TASK run on vacant O site with 2 of the surrounding O atoms replaced by 2 N near the SiO₂/InGaZnO₄ interface (both amorphous, model 2), 1.3 Å deep in a-InGaZnO₄, measured from interface 2 (remark: one site in one model; the defect moves or rebonds away from this site; includes a wider rearrangement of the stack; an unsure charge correction; the same calculation in HSE06 missed its lab check) finished: thermodynamic transition level ε(+5/0) relative to the valence band maximum of amorphous InGaZnO₄ = 1.08 eV